Calculated properties

With r2SCAN shifted to the HSE06 gap, we obtain for orthorhombic Na2Pd(NO2)4 (space group Pna21) a direct absorption onset at α = 1 μm⁻¹ of 3.76 eV, a calculated absorption threshold measured from the band-gap energy of 0.07 eV, a direct absorption onset at α = 10 μm⁻¹ of 3.83 eV, a direct absorption coefficient at 589 nm of 0.00 per μm and a theoretical maximum power conversion efficiency of a 0.5 μm thick solar cell from direct absorption of 0.4 %.